Fe5Ni2 [R-3m] was studied in r²SCAN, where its largest local moment equals 3.00 Bohr magnetons, its saturation magnetisation μ_0M_s equals 2.29 T, its spin polarization ratio at the Fermi energy (absolute value) equals 64 % and its energy change from FM to the most stable non-FM ordering equals 119 meV per magnetic atom.

Within r²SCAN, HfRhZn [Cmcm] is found to have a formation enthalpy of -0.74 eV atom⁻¹.